Simulation summary

Q: What does r2SCAN meta-GGA give for the (110) tetragonal Ho2Pd2In surface (space group P4/mbm, no. 127) (outermost layer a half-occupied layer of In, subsurface Ho)?
A: The mean of the two principal surface stresses (tension positive) is 1.1 N/m.

Q: What does r2SCAN meta-GGA give for Lu and V on each other's sites in scheelite-type LuVO4 (space group I41/a) (charge: 0)?
A: The defect formation energy E_form of a closely spaced antisite pair is 4.97 eV.

Q: What does r2SCAN with HSE06 band edges give for a native oxygen interstitial in wolframite-type ScNbO4 (space group P2/c, no. 13)?
A: The N_unpaired (q = +2) is 0.00, the N_unpaired (q = +1) is 1, the N_unpaired (q = 0) is 0.00 and the N_unpaired (q = -2) is 0.00.

Q: What does r2SCAN meta-GGA give for the (111) monoclinic RuP4 surface (outermost layer P, subsurface 2 P, P and 2 Ru)?
A: The surface energy γ is 1.19 J m⁻².